| compound | symmetry | system | method | remark | result |
|---|---|---|---|---|---|
| BaTiNiAs2 | - | (100)-oriented slab, about 12 Å thick | r²SCAN | - | calculated energy gap 0.0 eV |
| α-arsenic telluride | - | vanadium at the Te position (site 1 of 3), 16.7% V | rVV10 | - | unit cell dimension a 12.69 Å; unit-cell parameter b 4.015 Å; lattice constant c 11.35 Å; ⟨dNN⟩ (dopant site, 3-fold coordination) 2.535 Å; ΔV_atom/V_atom -8.284 % |
| SnSiTe3 | P-1 | In_Sn center, 1 in 6 | HSE06 | - | calculated energy gap between occupied and unoccupied states 0.000 eV |
| Pt4Ni3Al2 | C2/m | Co_Pt center (next to 4 Al, 4 Ni and 4 Pt), 1 in 16 | r²SCAN | - | unit cell dimension a 8.053 Å; unit-cell parameter b 3.839 Å; lattice constant c 7.909 Å; ⟨dNN⟩ (dopant site, 12-fold coordination) 2.623 Å; ΔV_atom/V_atom -0.381 % |
| zirconium tritelluride | P2_1/m | Se_Te center (site 3 of 3), 1 in 24 | HSE06+D3(BJ) | - | ΔE_sub -0.2 eV |
| (0001) rhombohedral trinickel diselenide surface | R32 | 9.5 Å film | r²SCAN | - | workfunction 5.3 eV |
| (001) In2VO5 surface | Cmcm | 10.3 Å film | r2SCAN+D3(BJ)-ATM | - | net spin moment 0.1 Bohr magnetons per atom |
| (11-20) GaBP2 surface | P3m1 | 3.5 Å film | HSE06 | - | IP 6.0 eV |
| (001) ScPd4Au5 surface | P-1 | 6.1 Å film | HSE06 | - | workfunction 5.0 eV |
| (100) Tl2HgGeTe4 surface | I-42m | 8.3 Å film | PBEsol | - | calculated energy gap 0.8 eV |
| RuRh2NiAl4 | Amm2 | neutral Al vacancy (site 1 of 2), 32-atom cell | r²SCAN | - | density of states within about 0.4 eV of the Fermi energy 0.205 states/eV per atom |
| Ir3In7 | Im-3m | Ni_Ir center, 1 in 12 | MACE-MPA-0 (machine-learned potential) | - | ΔE_sub 0.2 eV |
| (10-10) NiZn2Al6 surface | P-62m | 11.9 Å film | HSE12s | doubtful: it includes the strain energy of another functional's geometry | surface energy γ 0.9 J m-2 |
| Nb3Si2 | P4/mbm | - | PBEsol | - | density of states within about 0.4 eV of the Fermi energy 0.596 states/eV per atom |
| (101) IrIn2 surface | I4/mcm | 4.3 Å film | PBEsol | - | surface energy γ 1.0 J m-2 |
| Na2TiTeO6 | R-3 | - | PBEsol | - | Debye temperature from elastic wave velocities 605.9 K |
| Li2NiCuO4 | P2/m | neutral V_O center (3-fold site), 32-atom cell | PBEsol | doubtful | total magnetic moment per cell 1.359 μ_B |
| Ba2Pt2Al | R-3m | - | HSE06 | - | density of states within about 0.2 eV of the Fermi energy 0.580 states/eV per atom |
| Zr4CO | Pnc2 | neutral V_O center, 24-atom cell, from the pure elements | SevenNet-l3i5 (machine-learned potential) | - | E_f 5.3 eV |
| (101) Hf4NbZn5 surface | P4/mmm | 6.5 Å film | r²SCAN | - | surface energy γ 2.1 J m-2 |
| Sc4GeSe3 | I4/mmm | neutral V_Ge center, 32-atom cell, from the pure elements | r2SCAN+D3(BJ) | - | E_f 3.2 eV |
| Cd2Zn4STeSe4 | Cm | - | PET-OMat-S (machine-learned potential) | - | bulk modulus B0 50 GPa |
| SrAgAl5Ga | P4mm | - | PBEsol | - | average volume per atom 20 Å³/atom |
| MgRuAs | Pnma | neutral Mg-on-Ru antisite, 24-atom cell | r2SCAN-L | - | density of states within about 0.4 eV of the Fermi energy 0.422 states/eV per atom |
| (001) ScHfZr2 surface | Pnma | 12.8 Å film | r²SCAN | - | workfunction 3.2 eV |
| (11-20) InGa3AsSb3 surface | R3m | 6.5 Å film | HSE06 | - | calculated Eg (direct) 0.985 eV |
| ZrTiCSe | P6_3mc | Si_C center, 1 in 8 | HISS | - | density of states within about 0.4 eV of the Fermi energy 0.230 states/eV per atom |
| LaPdGe2Si | - | (100)-oriented slab, about 11 Å thick (on the ordered crystal's own axes), with Pr for the outermost La | PBEsol | - | average nearest-neighbour interatomic distance 2.569 Å; thickness d from the bottommost to the topmost atom 9.130 Å; substituent–host nearest-neighbor distance in the film 3.015 Å |
| Zr4AuN3 | P63/mmc | - | LDA | - | density of states within about 0.4 eV of the Fermi energy 0.441 states/eV per atom |
| Pt2PdCu3 | P4/mmm | - | PBEsol | without LO-TO splitting | highest Γ-point phonon frequency 242 cm^-1 |
| (100) Sc2MoGa5 surface | I4mm | 9.2 Å film | HSE06 | doubtful: it includes the strain energy of another functional's geometry | surface energy γ 1.4 J m-2 |
| Mg2Cd2ZnS5 | Imm2 | - | PBEsol | - | shear sound speed (polycrystalline) 2.333 km s⁻¹; Debye temperature from elastic wave velocities 276.2 K |